1. NbRu (P4/mmm): DFT (PBEsol) a-axis length 3.029 Å, c-axis length 3.367 Å, density ρ 10.43 g cm⁻³, mean nearest-neighbor separation 2.724 Å, shortest Ru–neighbor distance in the first coordination shell 2.724 Å, longest Ru bond length in the first coordination shell 3.367 Å [experimental value: a = 3.106 Å (β' martensite, tetragonal, intermediate-temperature phase)]
2. ordered Ta0.25Nb0.75O2 (Cmmm), +0.5% uniaxial strain along [001]: DFT (PBEsol) a-axis length 6.947 Å, unit-cell parameter b 6.956 Å, c-axis length 5.802 Å, density ρ 6.961 g cm⁻³, average lateral strain -0.164 %
3. CsRb2VF7 (P4/mbm): PBE+U a-axis length 8.448 Å, c-axis length 6.018 Å
4. ordered GaTe0.5Se0.5 (P-6m2), -1.2% biaxial strain in the (0001) plane: PBE+D3(BJ) a-axis length 3.890 Å, c-axis length 16.35 Å, density ρ 5.363 g cm⁻³, mean nearest-neighbor separation 2.504 Å, shortest Te–neighbor distance in the first coordination shell 2.627 Å, longest Te bond length in the first coordination shell 2.627 Å
5. WTi3Si3Ge (Pm), -1.2% biaxial strain in the (001) plane: r2SCAN meta-GGA a-axis length 4.834 Å, unit-cell parameter b 2.982 Å, c-axis length 8.216 Å, density ρ 6.791 g cm⁻³, mean nearest-neighbor separation 2.619 Å, shortest Si–neighbor distance in the first coordination shell 2.591 Å
6. ReSSe (P-6m2): PBE+D3(BJ) a-axis length 3.176 Å, c-axis length 12.32 Å, density ρ 9.169 g cm⁻³, mean nearest-neighbor separation 2.466 Å
7. Sr2FeO3Cl (P4/nmm), no spin: DFT (PBEsol) a-axis length 3.782 Å, c-axis length 14.42 Å, density ρ 5.064 g cm⁻³, mean nearest-neighbor separation 2.205 Å [experimental value: Sr2FeO3Cl (P4/nmm): a = 3.92, c = 14.297 Å]
8. cuprite Cu2O, -3% uniaxial strain along [111]: DFT (PBEsol) a-axis length 4.247 Å, density ρ 6.210 g cm⁻³, mean nearest-neighbor separation 1.839 Å, shortest O–neighbor distance in the first coordination shell 1.837 Å, longest O bond length in the first coordination shell 1.841 Å, average lateral strain 1.417 % [experimental value: unstrained Cu2O (cubic, Pn-3m): a = 4.26 Å; unstrained Cu2O (cuprite, Pn-3m): density = 6.14 g/cm³ (298 K, specific gravity)]
9. Al3PAs2 (I-4m2), +2.4% uniaxial strain along [001]: DFT (PBE) a-axis length 3.971 Å, c-axis length 17.35 Å, density ρ 3.177 g cm⁻³, mean nearest-neighbor separation 2.447 Å, shortest P–neighbor distance in the first coordination shell 2.416 Å, longest P bond length in the first coordination shell 2.416 Å
10. In2O (Pn-3m), at 2 GPa: r2SCAN meta-GGA a-axis length 4.984 Å, density ρ 6.590 g cm⁻³, mean nearest-neighbor separation 2.158 Å, mean In-site bond distance (CN = 2) 2.158 Å [experimental value: In2O (phase not stated) at ambient pressure: density = 6.99 g/cm³]
11. ordered Mg0.5Zn0.5Se (R3m): DFT (PBEsol) a-axis length 4.082 Å, c-axis length 20.13 Å, density ρ 4.247 g cm⁻³, mean nearest-neighbor separation 2.472 Å, shortest Se–neighbor distance in the first coordination shell 2.438 Å, longest Se bond length in the first coordination shell 2.578 Å
12. FeNi2O4 (Fd-3m): PBE+U a-axis length 8.361 Å
13. Na2KS3 (Amm2), +0.75% uniaxial strain along [100]: DFT (PBE) a-axis length 5.685 Å, unit-cell parameter b 13.68 Å, c-axis length 8.002 Å, density ρ 1.934 g cm⁻³, mean nearest-neighbor separation 2.563 Å, shortest S–neighbor distance in the first coordination shell 2.139 Å
14. ordered GeS0.2Te0.8 (Cm), +1.2% biaxial strain in the (001) plane: r2SCAN meta-GGA a-axis length 7.835 Å, unit-cell parameter b 4.170 Å, c-axis length 16.64 Å, density ρ 5.561 g cm⁻³, mean nearest-neighbor separation 2.693 Å, shortest Te–neighbor distance in the first coordination shell 2.782 Å
15. TiWCN (P3m1), -1% uniaxial strain along [0001]: DFT (PBEsol) a-axis length 2.893 Å, c-axis length 5.505 Å, density ρ 10.73 g cm⁻³, mean nearest-neighbor separation 2.153 Å, shortest C–neighbor distance in the first coordination shell 2.138 Å, longest C bond length in the first coordination shell 2.183 Å
16. Ge3C5 (Cm): rev-vdW-DF2 a-axis length 12.20 Å, unit-cell parameter b 3.119 Å, c-axis length 5.376 Å, density ρ 4.527 g cm⁻³, mean nearest-neighbor separation 1.619 Å, conventional-cell β 94.54 degrees
17. Ga5AlN6 (P3m1), +1% uniaxial strain along [11-20]: DFT (PBEsol) a-axis length 3.170 Å, c-axis length 15.44 Å, density ρ 5.644 g cm⁻³, mean nearest-neighbor separation 1.932 Å, shortest N–neighbor distance in the first coordination shell 1.896 Å, longest N bond length in the first coordination shell 1.959 Å
18. Nb2WMo3 (Cmm2): DFT (PBE) a-axis length 3.206 Å, unit-cell parameter b 4.545 Å, c-axis length 13.60 Å, density ρ 11.02 g cm⁻³, mean nearest-neighbor separation 2.752 Å, shortest W–neighbor distance in the first coordination shell 2.728 Å
19. Ti3Nb2VN6 (Amm2), +3% biaxial strain in the (001) plane: r2SCAN meta-GGA a-axis length 5.438 Å, unit-cell parameter b 3.011 Å, c-axis length 14.93 Å, density ρ 6.309 g cm⁻³, mean nearest-neighbor separation 2.132 Å, shortest V–neighbor distance in the first coordination shell 2.100 Å
20. Al4P3As (Pm), -0.75% biaxial strain in the (100) plane: DFT (PBEsol) a-axis length 9.587 Å, unit-cell parameter b 3.876 Å, c-axis length 9.493 Å, density ρ 2.746 g cm⁻³, mean nearest-neighbor separation 2.369 Å, shortest Al–neighbor distance in the first coordination shell 2.353 Å
21. ordered Sr0.5Ca0.5F2 (R-3m), -1.5% biaxial strain in the (0001) plane: DFT (PBEsol) a-axis length 3.901 Å, c-axis length 19.59 Å, density ρ 3.929 g cm⁻³, mean nearest-neighbor separation 2.372 Å, shortest Ca–neighbor distance in the first coordination shell 2.350 Å, longest Ca bond length in the first coordination shell 2.375 Å
22. WTiO4 (Cmmm), +3.6% uniaxial strain along [100]: DFT (PBE) a-axis length 6.926 Å, unit-cell parameter b 6.942 Å, c-axis length 2.831 Å, density ρ 7.215 g cm⁻³, mean nearest-neighbor separation 2.017 Å, shortest O–neighbor distance in the first coordination shell 2.014 Å
23. YB6 (Pm-3m): DFT (PBE) a-axis length 4.098 Å, density ρ 3.710 g cm⁻³, mean nearest-neighbor separation 1.827 Å [experimental value: a = 4.1 Å (cubic), density = 3.723 g/cm³ (X-ray density)]
24. stannite Cu2ZnSnS4: DFT (PBEsol) a-axis length 5.379 Å, c-axis length 10.78 Å, density ρ 4.679 g cm⁻³, mean nearest-neighbor separation 2.305 Å [experimental value: a = 5.427, c = 10.848 Å (kesterite, powder, X-ray diffraction), density = 4.567 g/cm³ (kesterite, powder, X-ray density, X-ray diffraction)]